Calculated properties

formula & space group & case & theory & remark & result \\
\hline
Hf$_4$ZrN$_4$ & No. 87 & -1% biaxial strain in the (001) plane & DFT (r2SCAN) & - & a 7.129 Å; unit-cell parameter c 4.549 Å; ρ$_{calc}$ 12.37 g cm⁻³; average nearest-neighbor distance 2.201 Å; min. Hf–1NN distance 2.188 Å; longest center-to-vertex distance in the Hf coordination polyhedron 2.275 Å \\
Co4PdAl5 & P4/mmm & - & DFT (PBEsol) & - & E$_{form}$ -0.7 eV atom⁻¹ \\
Ge$_4$RuP$_4$ & No. 1 & - & MACE-MPA-0+D3(BJ) (machine-learned potential) & - & min. optical phonon freq. at Γ (imag. as negative) 112.0 cm-1 \\
Zr$_6$Co$_4$AgAu & No. 139 & +1% uniaxial strain along [001] & hybrid DFT (HSE06) & - & volume per atom 17 Å³ per atom \\
Ba2Al7Sn & P-4m2 & - & DFT (r2SCAN) & - & ρ$_{calc}$ 3.937 g cm⁻³; average nearest-neighbor distance 2.890 Å; a 4.689 Å; unit-cell parameter c 11.17 Å; average first-shell bond length around the Al site 2.746 Å \\
MgRuGa & Cmcm & - & DFT (r2SCAN) & - & a 4.398 Å; unit-cell parameter c 4.481 Å; ρ$_{calc}$ 6.921 g cm⁻³; average nearest-neighbor distance 2.543 Å \\
IrSnTe$_4$ & No. 10 & - & DFT (LDA) & - & volume per atom 26 Å³ per atom \\
CoNi4Cu2 & C2/m & - & hybrid DFT (HSE06) & doubtful: the cell isn't fully relaxed & density of states within about 0.2 eV of the Fermi energy 0.269 states/eV per atom; degree of spin polarisation around E$_F$ -22.73 %; largest local spin magnetic moment μ$_{spin}$ 2.151 μ_B \\